Sn4Pd9La2 in P-3m1 by r²SCAN => colour CIELAB (L*) 74, colour CIELAB (a*) 9, colour CIELAB (b*) 9, colour CIELAB (C*) 13
ordered ZrSe1.5S0.5 in Pmn21 by HSE06 => theoretical least direct gap 1.23 eV, theoretical band gap with spin-orbit coupling 1.05 eV, theoretical least direct gap with spin-orbit coupling 1.11 eV